HSE06 hybrid DFT gives Co1 Fe4 Mn2 Ni1 Pd4 (space group Pmm2, No. 25) (remark: doubtful: it includes the strain energy of another functional's geometry) a mixing energy relative to Mn2Fe4CoNi5 and Mn2Fe4CoPd5 in the Pmm2 structure of -9.166 meV atom⁻¹.